Simulation summary

Fe on Ga's site with added H near the interface of SiO2 on the polar faces of GaN (3.2 Å deep in GaN, interface 1, Ga-face (0001) GaN/SiO2) was studied in DFT (r2SCAN) (remark: one site in one model; its depth differs with its charge; not checked against measurements), where its EB for H relative to H_i 4.8 Å into GaN (EF at GaN VBM, EB > 0 bound) equals 0.64 eV, its binding energy (positive if bound) relative to interstitial H 4.8 Å into the GaN, Fermi level at mid-gap of GaN equals 1.08 eV and its Eb (positive = bound) vs. H_i at 4.8 Å depth in GaN, EF = E_CBM of GaN equals 1.75 eV.